Calculated properties

| compound | space group | case | method | remark | result |
|---|---|---|---|---|---|
| Fe2P-type Pd$_{2}$Si | - | dilute Se impurity | r²SCAN | it replaces Si | heat of solution at saturation 0.30 eV; change of volume 7.4 Å³ per solute atom |
| trigonal Ca$_{3}$Cu$_{2}$Zn$_{2}$As$_{4}$ | P$\bar{3}$m1 | Li replacing Zn (Li$_{\mathrm{Zn}}$), in the growth limit that most favours this defect | r2SCAN with HSE06 band edges | Its formation energy is below zero at every Fermi level, so either the crystal takes up this defect in bulk, or a competing phase that would limit it isn't listed | formation energy with Fermi level in mid gap -0.98 eV |
| MnFeGe | P-3m1 | dilute B solute on Ge's site | r²SCAN | - | heat of solution at saturation 1.18 eV; change of volume -10.4 Å³ per solute atom |
| tetragonal Pt$_{5}$AgSi | P4/mmm | (001) surface, PtAg-terminated, with 2 Pt beneath | r²SCAN | - | work function 5.0 eV |
| monoclinic Sn$_{5}$Se$_{4}$ | P2$_{1}$/c | (10$\bar{1}$) surface, Se-terminated, with Sn, Sn and Sn beneath and, on the other side, Se-terminated, with Sn and Sn beneath | r2SCAN+rVV10 | - | mean surface energy 0.42 J/m²; mean tensile surface stress averaged over directions 0.4 N/m |
| AgCuHgGeS4 | I-4 | Tm on Hg's site | r2SCAN with HSE06 band edges | 4f levels left out | transition level above valence band (+1/0) 1.03 eV; transition level below conduction band (+1/0) 0.01 eV |
| trigonal BaBPO$_{5}$ | P3$_{2}$21 | N replacing O (N$_{\mathrm{O}}$), 6c site (0.14, 0.32, 0.96) | HSE | - | transition level above valence band (0/-1) 2.27 eV; transition level below conduction band (0/-1) 5.26 eV |
| hexagonal YF$_{3}$ | P6$_{3}$/m | Ca replacing Y (Ca$_{\mathrm{Y}}$) | DD-RSH-CAM | further charges may be stable | transition level above valence band (0/-1) 3.75 eV; transition level below conduction band (0/-1) 10.54 eV |
| TaRuAs | F-43m | (111) surface, ending in Ta over Ru, from the bulk band edges | r²SCAN | - | electron affinity 3.2 eV |
| rutile TiO$_{2}$ | P4$_{2}$/mnm | Ti monovacancy neighboring interstitial H (V$_{\mathrm{Ti}}$–H$_{\mathrm{i}}$) | HSE | sensitive to the host's soft mode | binding energy (positive if they attract) (v_Ti(-4) + H_i(+1) → v_Ti–H_i(-3)) 0.59 eV |
| beta-Ga$_{2}$O$_{3}$ | C2/m | S replacing O neighboring a Ga monovacancy (S$_{\mathrm{O}}$–V$_{\mathrm{Ga}}$) | HSE | S_O–v_Ga can rearrange into a lower defect; v_Ga can rearrange into a lower defect | binding energy (positive if they attract) (Fermi level at the conduction band's bottom) 0.64 eV; binding energy (positive if they attract) (between neutral defects) 4.09 eV |
| tetragonal TaSb | P4/nmm | - | r2SCAN+rVV10 | - | volume 21 Å³ per atom |